DFT results

NiIn₂Se₄ [P1] (600 K) was studied in r²SCAN+rVV10, where its median mean free path of heat carriers equals 15 nm, its median group velocity of heat-carrying phonons equals 1.9 km s⁻¹ and its median lifetime of heat-carrying phonons equals 7.1 ps.
BaScSe₂F [P4/mmm] was studied in r²SCAN + spin-orbit coupling, where its Seebeck coefficient Sa of the undoped material at 600 K equals -157 μV/K, its Seebeck coefficient Sa of the undoped material at 900 K equals -133 μV/K, its Seebeck tensor component Scc at 600 K without doping equals 236 μV/K and its Seebeck tensor component Scc at 900 K without doping equals 225 μV/K.